trigonal ordered GaP0.5Sb0.5 (#156) by r²SCAN => DOS within ~0.2 eV of E_F 0.023 states/eV per atom
rhombohedral SbFeNi2O6 (#146), +1% (0001) biaxial strain by PBE => theoretical band gap 0.0 eV
tetragonal ordered W0.5Mo0.5O3 (#129), +0.5% (001) biaxial strain by r²SCAN => out-of-plane strain ε_⊥ for the (001) orientation -0.530 %
monoclinic ordered Sn0.3125Si0.6875 (#6) by PET-MAD-S 1.6 (machine-learned potential) => enthalpy of formation 0.2 eV/atom
monoclinic Na2CaSnO4 (#12), -1.6% (010) biaxial strain by PBEsol => unit cell dimension a 10.95 Å, b 3.279 Å, lattice constant c 5.633 Å, ρ 4.483 g/cm^3, nearest-neighbor distance averaged over all atoms 2.186 Å, minimum first-shell coordination distance d_min of O 2.059 Å
tetragonal PtRh3CuAl3 (#99) by PET-OMat-S (machine-learned potential) => lowest optical phonon frequency at Γ (imaginary shown as negative) 77.72 cm-1
α-magnesium sulfate by PBE+D3(BJ) (remark: doubtful) => harmonic mean of the directional hole effective masses 1.887 m_e
MoO3, sheet by HSE06@PBE => theoretical band gap 3.2 eV
orthorhombic W2MoO9 (#65), +4.5% biaxial strain parallel to (001), zero out-of-plane strain by PBEsol => theoretical minimum vertical band gap 0.678 eV
orthorhombic GdNi2GaSi2 (#63) by PBE+U => largest on-site spin moment 6.970 μ_B
orthorhombic Sc3TaO7 (#20), +1.6% (010) biaxial strain by PBE => theoretical minimum vertical band gap 3.450 eV
trigonal GaAl2BN4 (#156) by MACE-MPA-0 (machine-learned potential) (remark: without LO-TO splitting) => highest phonon wavenumber at q = 0 (without LO–TO splitting) 1022 cm-1